[HSE06 + transition-state theory with r²SCAN prefactors] an O vacancy in amorphous InGaZnO4, mean over samples (remark: a learned potential made the glass; not checked against measurements): log10 D_eff [cm²/s] (T = 100 °C, EF = CBM, trapping at q = 0) = -19.9, log10 D_eff [cm²/s] (T = 200 °C, EF = CBM, trapping at q = 0) = -16.0, log10 D_eff [cm²/s] (T = 300 °C, EF = CBM, trapping at q = 0) = -13.4, log10 D_eff [cm²/s] (T = 400 °C, EF = CBM, trapping at q = 0) = -11.6